Simulation summary

When Pb2MgCaP4 (I-4) is calculated with r2SCAN+D3(BJ) (remark: doubtful: it includes the strain energy of another functional's geometry), the heat of formation is -0.27 eV/atom.